compound & system & theory & remark & result \\
\hline
periclase (MgO) & (N$_{O}$ + V$_{O}$) complex, q = +1 & r²SCAN & - & Bader charge of O (one atom 4.3 Å from the defect's centre) -1.67 e \\
aqueous complexation reaction [In(H$_{2}$O)$_{6}$]³⁺ + C$_{3}$H$_{5}$O$_{3}$⁻ = [In(C$_{3}$H$_{5}$O$_{3}$)(H$_{2}$O)$_{4}$]²⁺ + 2 H$_{2}$O & ligand, in any protonation state: L-lactate & PBE0-D3(BJ)/SMD//B3LYP-D4 with 12 explicit outer waters & the same calculation in ωB97M-V/SMD missed its lab check; the method's mean absolute error on like measurements is 2.2 log units & log10 of the binding constant at 25 °C 5.9 \\
aqueous [Co(C3H6NO3)(H2O)4]⁺ & octahedral, quartet, ligand bound by 1 amine N and 1 carboxyl O, protonated at alcohol O; ligand, in any protonation state: L-serinate & B3LYP-D4/C-PCM with no outer waters & - & highest harmonic wavenumber 3829 cm-1 \\
amorphous 1:2:1 indium-gallium-zinc oxide & O atom (bonded to 1 In, 1 Ga and 1 Zn; 2.92 Å from the defect) at an O vacancy (charge 0; the missing O was bonded to 1 In, 2 Ga and 1 Zn; nearest metals In at 1.4 Å, Ga at 1.8 Å, Zn at 2.5 Å, Ga at 2.5 Å and Ga at 3.5 Å) & r²SCAN & not checked against measurements; a learned potential made the glass; with the core hole its sign may differ & initial-state O 1s binding-energy shift (relative to its element's mean in the defect-free film) -0.25 eV; initial-state O 1s binding-energy shift (relative to the same atom without the defect) 0.20 eV \\
cubic GaAs & Li$_{i}$ defect, charge state +1, free-carrier scattering neglected, defect concentration 1 × 10²⁰ cm⁻³ & PBEsol (partly with r2SCAN force constants) + T-matrix and Boltzmann transport & the same calculation in r2SCAN missed its lab check on dopants that give free carriers; the defect's scattering is probably a little low & mean phonon-defect scattering rate from the force-constant change alone (0.5 THz) 0.0032 ns⁻¹; mean phonon-defect scattering rate from the force-constant change alone (1 THz) 0.085 ns⁻¹; mean phonon-defect scattering rate from the force-constant change alone (1.5 THz) 1.2 ns⁻¹; mean phonon-defect scattering rate from the force-constant change alone (2 THz) 13 ns⁻¹; mean phonon-defect scattering rate from the force-constant change alone (3 THz) 40 ns⁻¹; mean phonon-defect scattering rate from the force-constant change alone (4 THz) 7.8 ns⁻¹ \\
Al$_{0.67}$Sc$_{0.33}$N (wurtzite), Zn content 2.08% and Ti content 2.08% of cation sites & σ = 0, single SQS configuration, Al$_{30}$Sc$_{16}$TiZnN$_{48}$ & r2SCAN+rVV10 & - & static permittivity perpendicular to c (at fixed strain) 9.65; static permittivity along c (at fixed strain) 13.69 \\
hydrogen-terminated silicon (100)-(2×1) with one hydrogen atom at each end of every dimer & band of the antisymmetric Mo-Cl stretch of Cl bonded to Mo (the lower in wavenumber of 2 such; one mode per cell) at the reacting site after the step Si-H* + MoCl5 → Si-MoCl4* + HCl, 1.2 nm² surface cell & r2SCAN+rVV10 & the product may have lower forms & mean length of the stretching bonds 2.317 Å; Cartesian force constant between the bond's two atoms (along the bond) 8.8 eV/Å² \\
Cl on O's site in amorphous In-Ga-Zn oxide (In:Ga:Zn = 2:1:2) & mean over sites & DD-PBE0 & a learned potential made the glass; not checked against measurements; some of its traps are shallow in r2SCAN, and may ionise in a larger cell & transition level below conduction band (+1/-1) -0.54 eV \\